CaZnO2 in P-4m2, no. 115 / PET-OMAD-S (machine-learned potential) / lowest optical phonon at the zone centre (negative if imaginary): 191.2 cm⁻¹
Hf3ScTi4Sb4 in I4mm, no. 107 / DFT (r2SCAN) / density: 8.617 g/cm³ / mean distance to the nearest neighbour: 2.837 Å / lattice constant a: 5.568 Å / lattice constant c: 15.65 Å / mean distance from the Sb site to its 9 nearest neighbours: 2.873 Å
Sc2O2S in P-3m1, no. 164, +1.5% biaxial strain in the (0001) plane / DFT (LDA) / calculated smallest direct gap: 2.765 eV
MgCd7SSe7 in P3m1 / hybrid DFT (HSE06) (remark: without LO-TO splitting) / top optical phonon: 304 cm⁻¹
NaLi2S9 in Imm2 / hybrid DFT (HSE06) / calculated band gap: 0.00 eV
Nb4CuGa in I422, no. 97 / HISS / lowest optical phonon at the zone centre (negative if imaginary): 95.57 cm⁻¹
RhNi2Sn in P4/mmm, no. 123 / RPA@PBEsol (remark: doubtful: it includes the strain energy of another functional's geometry) / energy of formation: -0.24 eV per atom
normal spinel Mg2SnO4 / DFT (r2SCAN) / lattice constant a: 8.567 Å / density: 4.888 g/cm³ / mean distance to the nearest neighbour: 2.002 Å / shortest distance from Sn to another atom: 1.972 Å [lab value: a = 8.597 Å (spinel), density = 4.864 g/cm³ (spinel, X-ray density)]
K2Sn2TeSe5 in P1, no. 1 / DFT (r2SCAN) (remark: without LO-TO splitting) / top optical phonon: 246 cm⁻¹
Ni5Cu in P4/mmm, no. 123 / EAM (force field) / lowest optical phonon at the zone centre (negative if imaginary): 107.1 cm⁻¹
WCo in Pmma, no. 51, +1.5% biaxial strain in the (001) plane / hybrid DFT (HSE06) (remark: without LO-TO splitting) / top optical phonon: 262 cm⁻¹
Al2Se3 in Cc, -2% biaxial strain in the (001) plane / DFT (r2SCAN) / static permittivity: 8.5
CaY3 in P4/mmm, no. 123 / OFR2 / calculated band gap: 0.00 eV
stannite Ag2CdSnSe4 / optB88-vdW / volume: 29.4 Å³ per atom
HfCoGe2 in P4/nmm, no. 129 / mBEEF / density of states within about 0.2 eV of the Fermi level: 0.410 states/eV per atom
LiCuGa2Se4 in I-4, no. 82 / DFT (r2SCAN) / mean electron mass: 0.16 electron masses